Calculated properties

The (001) surface of W2Mo in Cmcm (11.1 Å film) was studied in r2SCAN, where its surface formation energy equals 3.4 J/m^2.
Within BEEF-vdW, the (001) surface of Y2PbTe4 in C2/m (6.8 Å film) (remark: doubtful: it includes the strain energy of another functional's geometry) is found to have a surface formation energy of 0.6 J/m^2.
The (10-11) surface of HfFe6Sn6 in P6/mmm, no. 191 (thickness t = 12.2 Å) was studied in MACE-MPA-0 (machine-learned potential) (remark: not the ground state), where its surface formation energy equals 1.0 J/m^2.
The (001) surface of CoNi in Pnma (9.9 Å film) was studied in HSE03 (remark: doubtful: it includes the strain energy of another functional's geometry), where its surface formation energy equals 1.8 J/m^2.
The (010) surface of Ba2AgIn2 in C2/m, no. 12 (thickness t = 5.2 Å) was studied in HISS (remark: doubtful: it includes the strain energy of another functional's geometry), where its surface formation energy equals 0.5 J/m^2.
The (110) surface of CsVS3 in P-1, no. 2 (thickness t = 9.9 Å) was studied in LDA (remark: doubtful: it includes the strain energy of another functional's geometry), where its surface formation energy equals 0.3 J/m^2.
The (11-20) surface of dihafnium sulfide in P-3m1, no. 164 (thickness t = 10.3 Å) was studied in PET-OMat-S (machine-learned potential), where its surface formation energy equals 1.7 J/m^2.
The (110) surface of TiIr8 in I4/mmm, no. 139 (thickness t = 11.5 Å) was studied in PET-OMat-S (machine-learned potential), where its surface formation energy equals 2.6 J/m^2.
Within MACE-MPA-0 (machine-learned potential), the (100) surface of SrCu3Ge2 in C2/m, no. 12 (thickness t = 21.3 Å) is found to have a surface formation energy of 0.9 J/m^2.
Within HSE12s, the (010) surface of ScHfAu4 in C2/m (8.8 Å film) (remark: doubtful: it includes the strain energy of another functional's geometry) is found to have a surface formation energy of 1.9 J/m^2.
Within r2SCAN, the (010) surface of SrLa5Ag6 in Cmmm (8.0 Å film) is found to have a surface formation energy of 0.8 J/m^2.
Within PET-OMat-S (machine-learned potential), the (0001) surface of Ni3Sn-type UPt3 (thickness t = 5.0 Å) is found to have a surface formation energy of 1.3 J/m^2.